Crystal; System; Theory; Remark; Result
the aqueous cleavage of the Si-O bond of Si(SiH3)3-OH (a cluster model of silicon) by F⁻; 3 further explicit waters, etchant at 1 mol/L, associative path; PBE0-D3(BJ)/SMD//B3LYP-D4; "this method missed its lab check; the change with temperature is unreliable"; decadic logarithm of the Eyring–Polanyi rate per bond in s⁻¹ at 80 °C with etchant at 1 mol dm⁻³ -1.0
Si–N bond cleavage by F⁻ in the silicon nitride cluster model SiF3-NH2 in aqueous solution; explicit solvation by 3 further H2O, 1 mol dm⁻³ etchant, by an associative mechanism; PBE0-D3(BJ)/SMD//B3LYP-D4; "this method missed its lab check; the change with temperature is unreliable; rough, as its top isn't a saddle; ωB97M-V's Si-N barriers are far below those from measured etch rates"; decadic logarithm of the Eyring–Polanyi rate per bond in s⁻¹ at 80 °C with etchant at 1 mol dm⁻³ 5.8
cleavage of the In–N bond by HCl in water for the In(OH)2(H2O)-NH2 cluster model of InN; reactants plus 3 explicit H2O, preformed etchant complex conc. 1 M, incoming group attaches to the metal first; PBE0-D3(BJ)/SMD//B3LYP-D4; "this method missed its lab check; the change with temperature is unreliable; the metal has fewer neighbors than in many solids, so may react far more easily than its film; the metal may hold too few waters; ωB97M-V's barriers on metals are below measured ones"; log10 of the reaction rate per bond in 1/s from the Eyring equation at 80 °C with the preassociated etchant complex at 1 M 6.3
aqueous cleavage of the Ge-Ge bond of Ge(GeH3)(OH)2-GeH3 (a cluster model of germanium) by water (helped by F⁻); 3 more waters included explicitly, 1 mol dm⁻³ etchant, proceeds directly with no adduct; ωB97M-V/C-PCM//B3LYP-D4; "this method missed its lab check; the change with temperature is unreliable; ωB97M-V's barriers for Ge and SiGe are far above those from measured etch rates"; decadic logarithm of the Eyring–Polanyi rate per bond in s⁻¹ at 80 °C with etchant at 1 mol dm⁻³ -4.7
the aqueous oxidation of the Si-Ge bond of Si(GeH3)2F-GeH3 (a cluster model of SiGe) by HO2⁻; 3 further explicit waters, etchant at 1 mol/L, multistep oxidation; LC-ωPBE-D3(BJ)/SMD//B3LYP-D4; "this method missed its lab check; the change with temperature is unreliable; rough, as its top isn't a saddle; ωB97M-V's barriers for Ge and SiGe are far above those from measured etch rates"; decadic logarithm of the Eyring–Polanyi rate per bond in s⁻¹ at 80 °C with etchant at 1 mol dm⁻³ 5.9
aqueous-phase Ge–H bond breaking by the OH⁻ ion in Ge(GeH3)3-H (a molecular model of germanium); 3 more waters included explicitly, 1 mol dm⁻³ etchant, proceeds directly with no adduct; PBE0-D3(BJ)/SMD//B3LYP-D4; "this method missed its lab check; the change with temperature is unreliable; rough, as its top isn't a saddle; ωB97M-V's barriers for Ge and SiGe are far above those from measured etch rates"; decadic logarithm of the Eyring–Polanyi rate per bond in s⁻¹ at 80 °C with etchant at 1 mol dm⁻³ -7.9
the aqueous cleavage of the Si-Si bond of SiF3-SiH3 (a cluster model of silicon) by HF2⁻; 3 further explicit waters, etchant at 1 mol/L, associative path; ωB97M-V/C-PCM//B3LYP-D4; "this method missed its lab check; the change with temperature is unreliable"; decadic logarithm of the Eyring–Polanyi rate per bond in s⁻¹ at 80 °C with etchant at 1 mol dm⁻³ 3.2
aqueous cleavage of the Si-O bond of Si(CH3)3-OSi(OH)3 (a cluster model of a silylated oxide or low-k film) by acid hydrolysis with H3O⁺; 3 more waters included explicitly, 1 mol dm⁻³ etchant, proceeds directly with no adduct; LC-ωPBE-D3(BJ)/SMD//B3LYP-D4; "this method missed its lab check; the change with temperature is unreliable; probably too high, as the hydronium must stay beside the bond"; "decadic logarithm of the Eyring–Polanyi rate per bond in s⁻¹ at 80 °C with etchant at 1 mol dm⁻³ -3.3; decadic logarithm of the Eyring–Polanyi rate per bond in s⁻¹ at 160 °C with etchant at 1 mol dm⁻³ -2.0"
aqueous-phase Ge-O bond scission by HBr in the SiGe oxide model cluster Ge(OH)3-OSiH3; extra explicit H2O: 3, etchant: 1 mol/L, preassociated, mechanism: associative; PBE0-D3(BJ)/SMD//B3LYP-D4; "this method missed its lab check; the change with temperature is unreliable"; log10 of the reaction rate per bond in 1/s from the Eyring equation at 80 °C with the preassociated etchant complex at 1 M 4.3
the aqueous cleavage of the Zr-N bond of Zr(OH)3-NH2 (a cluster model of the oxidised surface of a nitride of Zr) by HF with H3O⁺; 3 further explicit waters, etchant at 1 mol/L, its parts already together, a path on which the metal first binds the new group; PBE0-D3(BJ)/SMD//B3LYP-D4; "this method missed its lab check; the change with temperature is unreliable; the metal has fewer neighbors than in many solids, so may react far more easily than its film; the metal may hold too few waters; ωB97M-V's barriers on metals are below measured ones"; log10 of the reaction rate per bond in 1/s from the Eyring equation at 80 °C with the preassociated etchant complex at 1 M 5.4
the aqueous oxidation of the Ge-Ge bond of GeHF2-GeH3 (a cluster model of germanium) by H2O2; 3 further explicit waters, etchant at 1 mol/L, multistep oxidation; PBE0-D3(BJ)/SMD//B3LYP-D4; "this method missed its lab check; the change with temperature is unreliable; ωB97M-V's barriers for Ge and SiGe are far above those from measured etch rates"; decadic logarithm of the Eyring–Polanyi rate per bond in s⁻¹ at 80 °C with etchant at 1 mol dm⁻³ -4.2
aqueous cleavage of the Si-Si bond of SiF-Si under the dimer of a nine-atom cage cut from Si(100) and capped with H (a cluster model of silicon) by HF; explicit solvation by 3 further H2O, 1 mol dm⁻³ etchant, by an associative mechanism; PBE0-D3(BJ)/SMD//B3LYP-D4; "this method missed its lab check; the change with temperature is unreliable"; decadic logarithm of the Eyring–Polanyi rate per bond in s⁻¹ at 80 °C with etchant at 1 mol dm⁻³ -1.8